Simulation summary

compound  case  functional  remark  result
rutile TiO2  Ga_{Ti} center, q = 0, S = 1/2, approximately C1 symmetry  DD-PBE0 on HSE06 geometries  -  total gallium spin population -0.01 electrons; total oxygen spin population 1.07 electrons; total titanium spin population -0.06 electrons
gas-phase dissociation GaMe2(OAc) → GaMe2 + OAc  -  PBE0-D3(BJ)//ωB97X-D3(BJ)  not checked against measurements  D_0 4.79 eV
amorphous In-Ga-Zn-O (In:Ga:Zn = 5:1:3)  O atom (bonded to 1 In, 1 Ga and 1 Zn at 1.82 to 2.03 Å), non-defective cell, melt-quench realization 2  r2SCAN with semicore states  such values missed their lab check; a learned potential made the glass  ¹⁷O quadrupole coupling C_Q (eQV_zz/h) 5.44 MHz
m-HfO2(-111), clean surface  reaction Hf(OiPr)4* + 4 H* (on O) → Hf vacancy holding 4 H + Hf(OiPr)4(g) at a top Hf atom (originally bonded to 6 O), surface unit cell of 1.31 nm²  r2SCAN+rVV10  not checked against measurements; crowded by its periodic images; the last uptake includes an O atom's return to its site  E_des(etch product) 4.66 eV